{"compound": "SiHMe3 adsorbed on bare W(110)", "system": "coverage 0.88 per nm², intact", "method": "vdW-DF2", "remark": "the same calculation in r2SCAN+rVV10 missed its lab check; at best metastable, as a reacted form is lower in r2SCAN+rVV10", "adsorption energy, defined as E(adsorbate/surface) − E(surface) − E(free adsorbate) [eV]": -0.33}
{"compound": "cleavage of the Ge–O bond by HCl in water for the GeCl2(OH)-OGeH3 cluster model of GeO2", "system": "3 further explicit waters, etchant at 1 mol/L, its parts already together, associative path", "method": "r2SCAN-D4/SMD//B3LYP-D4", "remark": "this method missed its lab check; the change with temperature is unreliable", "lg(k/s⁻¹) per bond from Eyring theory at 80 °C and c(preassociated etchant) = 1 mol/L": 4.6}
{"compound": "glassy Ga2O3", "system": "Ga atom (neighbours O at 1.90, 1.92, 1.95 and 2.02 Å; nearest metal Ga at 2.69 Å; 1.82 Å from the defect) with the most spin in its sphere at an O vacancy holding one H (charge 0; as H on metal; the missing O was bonded to 3 Ga; nearest metals Ga at 1.8 Å, Ga at 2.0 Å, Ga at 2.1 Å, Ga at 3.2 Å and Ga at 3.4 Å)", "method": "HSE06 on r2SCAN geometries", "remark": "a learned potential made the glass; this form is never the stable one in HSE06", "local s spin magnetization inside the PAW sphere [electrons]": 0.107, "p component of the local spin magnetization in the PAW sphere [electrons]": 0.098, "d contribution to the atomic spin moment inside the PAW sphere [electrons]": 0.013}
{"compound": "Hf0.5Zr0.5O2:Al (Pca2₁, 6.25% cation-site substitution, 1.56% of O sites vacant for charge balance)", "system": "stress-free, one quasi-random Hf15Zr15Al2O63 cell", "method": "LDA", "remark": "not checked against measurements", "average high-frequency dielectric constant ε∞": 5.22}
{"compound": "V_O defect in amorphous In-Ga oxide, In/Ga = 3/1", "system": "180-atom sample no. 3", "method": "HISS + transition-state theory with r2SCAN prefactors", "remark": "a learned potential made the glass; not checked against measurements", "log₁₀(D / cm² s⁻¹) at 200 °C for EF = E_CBM, including trapping at q = 0": -15.7, "log₁₀(D / cm² s⁻¹) at 300 °C for EF = E_CBM, including trapping at q = 0": -13.1}
{"compound": "zeta-Nb2O5", "system": "H at the O position (H_O), on the 8f site with 2 Nb neighbours at a mean 1.94 Å", "method": "HSE", "minimum H–Nb interatomic distance in charge state +1 [Å]": 1.91, "H displacement from the ideal lattice site, charge state +1 [Å]": 0.19, "minimum H–Nb interatomic distance in charge state 0 [Å]": 1.92, "H displacement from the ideal lattice site, charge state 0 [Å]": 0.09}
{"compound": "Ca", "space_group": "Im-3m", "system": "r2SCAN structure", "method": "LAK + Boltzmann transport with a constant relaxation time", "remark": "the same calculation in r2SCAN missed its lab check on Hall coefficients for a constant mean free path; the lattice has imaginary phonons at 295 K in one or more functionals", "normal Hall coefficient at 295 K (low field, negative for n-type conduction) [×10⁻¹⁰ m³/C]": -1.35}
{"compound": "AlEt3 adsorbed on Mo(110), with half a layer of O in threefold hollows (2×1)", "system": "coverage 0.89 per nm², intact", "method": "rev-vdW-DF2", "remark": "not checked against measurements; counts from the monomer, though the vapour can be largely dimers; at best metastable, as a reacted form is lower in r2SCAN+rVV10", "adsorption energy, defined as E(adsorbate/surface) − E(surface) − E(free adsorbate) [eV]": -1.53}
{"compound": "zinc blende CSi", "system": "Cl at the C position (Cl_C), charge +1, no free-carrier scattering, 1e20 defects/cm³", "method": "r2SCAN + T-matrix and Boltzmann transport", "remark": "this method missed its lab check on dopants that give free carriers; may not be converged in the phonon mesh", "lattice thermal conductivity κL at 300 K in the mass-only approximation for defect scattering [W/(m K)]": 368}
{"compound": "CH3CH* -> CH3C* + H* on PtSi(011) with Si termination, in the b < a < c setting", "method": "r2SCAN+rVV10//rev-vdW-DF2", "remark": "not checked against measurements; the surface itself rearranges", "reaction energy at infinite separation of the adsorbed species [eV]": 0.20}
{"compound": "fluorinated (-111) facet of m-ZrO2 carrying 18.0 F per square nanometre", "system": "ligand transfer F* + SiHCl(CH3)2 → Cl* + SiHF(CH3)2, which hands Cl to a top Zr atom (originally bonded to 5 F and 3 O), 1.33 nm² cell", "method": "r2SCAN+rVV10", "remark": "this method missed its lab check on barriers; a lower path may exist; the starting site has a lower form; the surface is metastable, as it has a lower form", "intrinsic activation energy (relative to the adsorbed reactant) [eV]": 1.61, "ETS − E_separated reactants [eV]": 0.95, "reverse activation energy from the adsorbed products [eV]": 0.55}
{"compound": "the gas-phase dissociation MoCp(CO)2⁺ → Mo(CO)2⁺ + Cp", "method": "ωB97M-V//ωB97X-D3(BJ)", "remark": "not checked against measurements; a ground state's spin is unsure", "dissociation energy at 0 K [eV]": 4.32}